Computed values

amorphous Si90Al10 oxide | DFT-r2SCAN (remark: a learned potential made the glass) | static relative permittivity εr 3.98
a-Sb38Ge25Se37 | r²SCAN with HSE06's shift (remark: a learned potential made the glass) | n at 1550 nm 4.487
amorphous Ga67Zn19Zr14 oxide | DFT-r2SCAN (remark: a learned potential made the glass) | static relative permittivity εr 12.8
amorphous 44HfO2–11ZrO2–45TeO2 (mol%) | DFT-r2SCAN (remark: a learned potential made the glass) | static relative permittivity εr 17.5
amorphous 80Al2O3–20B2O3 (mol%) | DFT-r2SCAN (remark: a learned potential made the glass) | static relative permittivity εr 7.64
Co57P16Nb15B12 metallic glass | DFT-r2SCAN (remark: a learned potential made the glass) | density (d) 7.939 g/cc | mean coordination number 11.6 | average bond length 2.492 angstrom | energy of formation from the elements -0.212 eV atom⁻¹
amorphous 34.5In2O3–37.4SnO2–9.4Ga2O3–18.7ZnO (mol%) | r²SCAN with HSE06's shift (remark: a learned potential made the glass) | calculated Tauc optical gap 2.17 eV | n at 633 nm 2.089
amorphous 74.2SiO2–18.9Ta2O5–6.9La2O3 (mol%) | DFT-r2SCAN (remark: a learned potential made the glass) | form. energy -3.006 eV atom⁻¹
Fe61Y21Si18 metallic glass | DFT-r2SCAN (remark: a learned potential made the glass) | density (d) 5.976 g/cc | mean coordination number 11.8 | average bond length 2.795 angstrom | energy of formation from the elements -0.105 eV atom⁻¹
amorphous 60.2Al2O3–30.5SiO2–9.3K2O (mol%) | DFT-r2SCAN (remark: a learned potential made the glass) | static relative permittivity εr 6.95
amorphous 24.2La2O3–41HfO2–34.8ZrO2 (mol%) | r²SCAN with HSE06's shift (remark: a learned potential made the glass) | calculated Tauc optical gap 5.39 eV | n at 633 nm 2.104
amorphous 23.5In2O3–44.4ZnO–32.1SnO2 (mol%) | r²SCAN+rVV10 (remark: a learned potential made the glass) | density (d) 6.477 g/cc | elastic modulus 105 GPa | average coordination number of the cations 5.25 | average bond length 2.084 angstrom | energy of formation from the elements -1.71 eV atom⁻¹
a-As27In8Se65 | r²SCAN with HSE06's shift (remark: a learned potential made the glass; this method failed a lab check: Tauc gap, between like materials) | calculated Tauc optical gap 1.53 eV
a-B78H14C8 (density 2.289 g/cm³) | r²SCAN+rVV10 (remark: a learned potential made the glass) | elastic modulus 328 GPa | mean coordination number 5.80 | average bond length 1.762 angstrom | energy of formation from the elements 0.162 eV atom⁻¹ | hydrostatic pressure 3.1 GPa
a-Si29Ga22Ge17Te32 | r²SCAN with HSE06's shift (remark: a learned potential made the glass) | n at 1550 nm 4.276
amorphous 61.2ZrO2–17.6La2O3–21.2TiO2 (mol%) | r²SCAN+rVV10 (remark: a learned potential made the glass) | density (d) 5.476 g/cc | elastic modulus 111 GPa | average coordination number of the cations 6.47 | average bond length 2.221 angstrom | energy of formation from the elements -3.66 eV atom⁻¹
a-Sb47Ge20Se33 | r²SCAN with HSE06's shift (remark: a learned potential made the glass; this method failed a lab check: Tauc gap, between like materials) | calculated Tauc optical gap 0.397 eV
amorphous 50.9SnO2–18.3In2O3–17.8ZnO–13SiO2 (mol%) | r²SCAN with HSE06's shift (remark: a learned potential made the glass) | n at 633 nm 2.011
amorphous 36.1Ta2O5–63.9TiO2 (mol%) | DFT-r2SCAN (remark: a learned potential made the glass) | static relative permittivity εr 22.8
a-As49Ge20S31 | r²SCAN+rVV10 (remark: a learned potential made the glass) | density (d) 3.984 g/cc | elastic modulus 25.2 GPa | mean coordination number 2.88 | average bond length 2.391 angstrom | energy of formation from the elements -0.0357 eV atom⁻¹
a-Si0.89Zr0.11O0.332N1.112 | r²SCAN with HSE06's shift (remark: a learned potential made the glass) | calculated Tauc optical gap 3.67 eV | n at 633 nm 2.032
amorphous 73HfO2–15TiO2–12ZrO2 (mol%) | r²SCAN+rVV10 (remark: a learned potential made the glass) | density (d) 8.260 g/cc | elastic modulus 143 GPa | average coordination number of the cations 6.36 | average bond length 2.090 angstrom | energy of formation from the elements -3.66 eV atom⁻¹
amorphous Al75Si25 oxynitride with 16% N | r²SCAN+rVV10 (remark: a learned potential made the glass) | density (d) 2.988 g/cc | elastic modulus 147 GPa | average coordination number of the cations 4.36 | average bond length 1.785 angstrom | energy of formation from the elements -2.80 eV atom⁻¹
a-HfO1.687N0.209 | r²SCAN+rVV10 (remark: a learned potential made the glass) | density (d) 9.683 g/cc | elastic modulus 159 GPa | average coordination number of the cations 6.31 | average bond length 2.117 angstrom | energy of formation from the elements -3.49 eV atom⁻¹
amorphous 64.9SiO2–30.4MgO–4.7P2O5 (mol%) | r²SCAN with HSE06's shift (remark: a learned potential made the glass) | calculated Tauc optical gap 6.56 eV | n at 633 nm 1.531
amorphous 32.8Al2O3–31.1La2O3–36.1HfO2 (mol%) | DFT-r2SCAN (remark: a learned potential made the glass) | static relative permittivity εr 17.0
amorphous Si50S50 | DFT-r2SCAN (remark: a learned potential made the glass) | static relative permittivity εr 7.01
amorphous 84.5ZrO2–7La2O3–8.6HfO2 (mol%) | r²SCAN+rVV10 (remark: a learned potential made the glass) | density (d) 5.972 g/cc | elastic modulus 139 GPa | average coordination number of the cations 6.68 | average bond length 2.190 angstrom | energy of formation from the elements -3.69 eV atom⁻¹
a-In20Ge9Se40Te31 | DFT-r2SCAN (remark: a learned potential made the glass) | static relative permittivity εr 21.6
amorphous Ga66Sn25W9 oxide | r²SCAN+rVV10 (remark: a learned potential made the glass) | density (d) 5.827 g/cc | elastic modulus 108 GPa | average coordination number of the cations 5.02 | average bond length 1.943 angstrom | energy of formation from the elements -1.95 eV atom⁻¹
amorphous Ge23Sb11S66 | r²SCAN+rVV10 (remark: a learned potential made the glass) | density (d) 2.999 g/cc | elastic modulus 15.1 GPa | mean coordination number 2.59 | average bond length 2.296 angstrom | energy of formation from the elements -0.258 eV atom⁻¹
amorphous 53.8Al2O3–46.2CaO (mol%) | r²SCAN+rVV10 (remark: a learned potential made the glass) | density (d) 3.013 g/cc | elastic modulus 112 GPa | average coordination number of the cations 4.89 | average bond length 2.028 angstrom | energy of formation from the elements -3.27 eV atom⁻¹